Computed values

Within LAK on r2SCAN geometries, 4H-SiC (P63mc) with O on 1.56% of the Si sites (7.6×10²⁰ cm⁻³) (periodic array of neutral dopants, site beside 4 C (hexagonal), at the undoped r2SCAN lattice, site symmetry m, no spin-orbit coupling) (remark: not checked against measurements; another form is close in energy, and other methods may prefer it) is found to have a computed mean energy of the lowest majority-spin impurity band in the gap (above the valence band edge) of 0.06 eV, a computed bottom of the lowest majority-spin impurity band in the gap (above the valence band edge) of -0.07 eV, a computed top of the lowest majority-spin impurity band in the gap (above the valence band edge) of 0.16 eV, a filling of the lowest majority-spin impurity band in the gap of 100 %, a share on O of the lowest majority-spin impurity band in the gap of 14 % and a share on O's neighbors of the lowest majority-spin impurity band in the gap of 38 %. C-substituted InAlP2 (P-4m2, 6.25% of In atoms replaced, dopant density 6.8×10²⁰ cm⁻³) (ordered-alloy crystal, periodically repeated neutral dopant, fixed undoped r2SCAN cell, mirror-only (m) site, no spin–orbit coupling) was studied in TASK on r2SCAN geometries (remark: not checked against measurements; another form is close in energy, and other methods may prefer it), where its computed mean energy of the lowest majority-spin impurity band in the gap (above the valence band edge) equals 0.49 eV, its computed bottom of the lowest majority-spin impurity band in the gap (above the valence band edge) equals 0.39 eV, its computed top of the lowest majority-spin impurity band in the gap (above the valence band edge) equals 0.54 eV, its filling of the lowest majority-spin impurity band in the gap equals 100 %, its share on C of the lowest majority-spin impurity band in the gap equals 33 % and its share on C's neighbors of the lowest majority-spin impurity band in the gap equals 31 %. InAlP2 (P-4m2) with C on 6.25% of the Al sites (6.8×10²⁰ cm⁻³) (ordered alloy, periodic array of neutral dopants, at the undoped r2SCAN lattice, site symmetry m, no spin-orbit coupling) was studied in DFT-r2SCAN (remark: not checked against measurements; another form is close in energy, and other methods may prefer it), where its computed mean energy of the lowest majority-spin impurity band in the gap (above the valence band edge) equals 0.33 eV, its computed bottom of the lowest majority-spin impurity band in the gap (above the valence band edge) equals 0.21 eV, its computed top of the lowest majority-spin impurity band in the gap (above the valence band edge) equals 0.42 eV, its filling of the lowest majority-spin impurity band in the gap equals 100 %, its share on C of the lowest majority-spin impurity band in the gap equals 29 % and its share on C's neighbors of the lowest majority-spin impurity band in the gap equals 25 %. the β polymorph of Ga2O3 (C2/m) with 6.3×10²⁰ vanadium atoms per cm³ in place of 1.67% of its gallium atoms (dopants: neutral and periodic, site neighbors: 6 O, lattice: undoped r2SCAN, SOC: off) was studied in DFT-r2SCAN (remark: not checked against measurements), where its computed mean energy of the lowest majority-spin impurity band in the gap (above the valence band edge) equals 2.01 eV, its computed bottom of the lowest majority-spin impurity band in the gap (above the valence band edge) equals 2.01 eV, its computed top of the lowest majority-spin impurity band in the gap (above the valence band edge) equals 2.01 eV, its filling of the lowest majority-spin impurity band in the gap equals 100 %, its share on V of the lowest majority-spin impurity band in the gap equals 87 % and its share on V's neighbors of the lowest majority-spin impurity band in the gap equals 7 %.